## a-Si3N4 with 4.3 NH2/nm² and 4.3 NH/nm², etch step (*N)2SiF2 + HF(g) → (*N)SiF3 + *NH (HF breaking the Si-N back bond; once the site has reacted with 1 HF), at the Si that starts bonded to F at 1.59, F at 1.61, N at 1.73 and N at 1.75 Å, whose 1.73 Å bond breaks, 1.16 nm² cell
RPBE//r2SCAN+rVV10 results
remark: not checked against measurements; its edge-sharing tetrahedra may be unusually reactive; one patch of a glass that a learned potential made; one site of one small amorphous model; the surface is metastable, as it has a lower form
reaction energy (from the separated reactants to the product): 0.45 eV

## amorphous Al3O3N network, reaction Al-O + H2O → Al-OH + H-O of one molecule with one Al-O bond, at one 1.85 Å bond picked for a low transition state, with the attacked Al bonded to 4 O and 1 N, and the leaving O to 3 Al at angles of 132° and 139° to the bond
rev-vdW-DF2 on r2SCAN+rVV10 geometries results
remark: barely checked against measurements; a learned potential made the glass; other bonds change too; probably about 0.2 eV too low, to judge by coupled cluster on molecules; the search is unsure in glasses with a metal; a higher saddle may lie on the way
transition-state energy (relative to the free gas and the empty glass): 0.28 eV

## SiCl3N(CH3)2 adsorbate on the silicon-terminated (112) face of tetragonal-phase MoSi2
r2SCAN+rVV10//rev-vdW-DF2 results
remark: the same calculation in rev-vdW-DF2 missed its lab check
adsorption energy (negative if bound): -1.04 eV
formation energy (against CH4(g), NH3(g), SiH4(g), HCl(g) and H2(g)): -2.05 eV

## one W atom on free-standing pristine monolayer 1T-HfS2
r2SCAN+rVV10 results
remark: this method missed its lab check; may not be converged
binding energy (at its deepest site, against the free atom, positive if bound): 4.32 eV
energy relative to the free atom (at the transition state for passing through): -1.76 eV
energy relative to bulk W (at its deepest site): 4.04 eV
energy relative to bulk W (at the transition state for passing through): 6.60 eV

## gas-phase reaction HfCl4 + C6H5OH → Hf(OC6H5)Cl3 + HCl, second reactant: a molecular model of a phenolic hydroxyl; surface modeled: an oxidised carbon mask, or a resist
PW6B95-D3(BJ)//ωB97X-D3(BJ) results
remark: not checked against measurements
activation enthalpy at 298 K (from separated reactants, singlet path): 10.7 kJ/mol

## isolated neutral Ca–Rh atom pair, lowest electronic state found, relative to the separate atoms
scalar-relativistic r2SCAN results
remark: not checked against measurements
interaction energy (2 Å apart): -2.278 eV

## one added water molecule (whole or as two hydroxyls) in amorphous In-Ga oxide (In:Ga = 1:5), at a site beside a void where it rests at charge 0 as two hydroxyls, with O bonded to Ga at 1.89 Å, In at 2.20 Å, Ga at 2.26 Å, and O bonded to Ga at 1.93 Å, Ga at 1.94 Å
HSE06 hybrid DFT results
remark: a learned potential made the glass; not checked against measurements, and a related check on crystals missed; one site in one model
energy as two hydroxyls less that as the whole molecule: -0.65 eV

## single In-for-Ta substitution 4.0 Å under the terminating Al plane of Al3Ta(110)
r2SCAN+rVV10 on rescaled rev-vdW-DF2 geometries results
remark: the same calculation in rev-vdW-DF2 missed its lab check on pure metals
substitution energy (In taken from gaseous InH3 minus 3/2 H2, Ta returned to solid Ta): 0.82 eV

## gas-phase dissociation SiH3(iPr-amd) → SiH3 + iPr-amd, iPr-amd: N,N'-diisopropylacetamidinato
B2GP-PLYP-D3(BJ)//ωB97X-D3(BJ) results
remark: not checked against measurements
bond dissociation energy at 0 K: 3.97 eV

## hydroxylated monoclinic HfO2(-111), with 2.3 terminal OH and 2.3 bridging OH per nm², surface Hf atom (bonded to 6 O, and to N of the adsorbate; 1.9 Å below the adsorbate-free surface's top heavy atom) beside the adsorbed product of the step OH* + aniline → NHPh* + H2O, coverage 0.76 per nm²
HSE06 ΔSCF on r2SCAN+rVV10 geometries results
remark: its lab check passed, but had no case like this; its calibration, in a metal, may not carry over; the product may have lower forms; less sure for a transition metal in a compound
core-level Hf 4f7/2 binding energy (from the vacuum level of the adsorbate-free surface, calibrated to one measured line): 21.00 eV

## bare Si(100) p(2×2) surface with tilted dimers, Cl atom (in CH3Cl2Si; bonded to Si; one of 2 alike) of reacted SiMeCl3 (split into CH3Cl2Si (on Si) and Cl (on Si)), coverage 0.85 per nm²
r2SCAN+rVV10 results
remark: other products may be lower
bond length Cl-Si: 2.06 Å
height above the adsorbate-free surface's top heavy atom: 2.5 Å

## amorphous InGaZnO4, O atom (bonded to 2 Ga and 1 Zn; 2.73 Å from the defect) at an O vacancy holding one H (charge -1; as H on metal; the missing O was bonded to 1 In, 1 Ga and 1 Zn; nearest metals In at 1.5 Å, Ga at 1.6 Å, Ga at 2.6 Å, Ga at 3.5 Å and Ga at 3.6 Å)
LAK on r2SCAN geometries results
remark: such values missed their lab check; a learned potential made the glass; the structure isn't a minimum in HSE06; metals trap two of the electrons, and in HSE06 such forms are almost never as stable as charge +1
quadrupole coupling C_Q of ¹⁷O: 3.80 MHz